(110) tetragonal Mo3TaTi2 surface [No. 99], 4.4 Å film | r2SCAN+SOC | computed Eg 0.00 eV
monoclinic Cd4S2SeTe [No. 8] | HSE06 | E_mix (ref. Cd4S3Se and Cd4Te3Se, both Cm) 22.37 meV/atom
rhombohedral CoFe2Ni [No. 160] | MACE-MPA-0 (machine-learned potential) (remark: doubtful: the cell is unstable against strain in DFT) | C44 38.96 GPa | Poisson's ratio (Voigt–Reuss–Hill average) 0.383 | vL (polycrystal) 4.970 km s⁻¹ | transverse sound velocity vt of the polycrystalline aggregate 2.164 km s⁻¹ | Debye temperature ΘD from the average sound velocity 321.9 K
rhombohedral PbS2Sn [No. 166], Ga substituting for Sn (Ga_Sn), 1 in 8 | HSE06 | ΔE_sub 0.52 eV
(100) orthorhombic As2BaCdSr surface [No. 36], 4.5 Å film | r2SCAN+D3(BJ)-ATM | conduction band minimum below the vacuum level 1.46 eV
orthorhombic FeNi6Pt5 [No. 71] | EAM (force field) | volume per atom 12.2 A^3/atom
(010) orthorhombic HgS2Zn surface [No. 33], 4.0 Å film | LDA | conduction band minimum below the vacuum level 4.05 eV
orthorhombic distrontium copper trioxide (Sr2CuO3) [No. 71] | N12 | N(E) within ~0.4 eV of EF 0.135 states/eV per atom
(100) tetragonal CaCl2Cs2I2 surface [No. 139], 13.5 Å film | r2SCAN+D4 | conduction band minimum below the vacuum level 1.02 eV
Ca2MgIn6, (10-10) film, about 11 Å thick (on the ordered crystal's own axes) | PBEsol | N(E) within ~0.2 eV of EF 0.403 states/eV per atom
LaYGeSe [R3m] | PBEsol | ΔHf -1.44 eV atom⁻¹
BeCd4Te5 [Imm2], (100) surface, 6.7 Å film | HSE06 | computed min. direct gap 2.419 eV